| Crystal | Space group | Case | Theory | Remark | Energy of substitution [eV] |
|---|---|---|---|---|---|
| tetragonal BaIrNiSi2 | I-4m2 | Co replacing Ni (Co_Ni), on 1 of 5 sublattice sites | LDA | doubtful: it includes the strain energy of another functional's geometry | -0.15 |
| tetragonal V3Sn | P4/mmm | In replacing Sn (In_Sn), on 1 of 8 sublattice sites | PBEsol | - | 0.63 |
| Ir2S3 | Pbcn | Pb substituting for Ir, 1 in 16 | PBEsol | - | 2.37 |
| CaY2O4 | Cmcm | Hf substituting for Y, 1 in 8 | r2SCAN | doubtful | 1.19 |